Computed values

* NiCuAl [P3m1], neutral Ni-on-Al antisite, 27-atom cell: optB88-vdW (remark: doubtful: the average over energy may be far from the value at the Fermi level itself, and can even change the other way) density of states within about 0.4 eV of the Fermi level 0.603 states/eV per atom
* PdGa5 [I4/mcm], neutral Ga vacancy (10-fold site), 48-atom cell, Ga-rich: MACE-MPA-0 (machine-learned potential) formation energy 0.3 eV